hybrid DFT (HSE06) predicts that Pt₄In₃Al (I4/mmm, tetragonal) has a formation energy of -0.67 eV per atom.